Calculated properties

Li2CaGeSe4 in I-42m / r2SCAN / bulk elastic modulus 38 GPa
monoclinic BaW2O6 in C2/m, monoclinic / r2SCAN / bulk elastic modulus 104 GPa
monoclinic Mn6N in C2/m, monoclinic / r2SCAN / bulk elastic modulus 86 GPa
sarcopside-type nickel phosphate / r2SCAN+U+rVV10 / bulk elastic modulus 117 GPa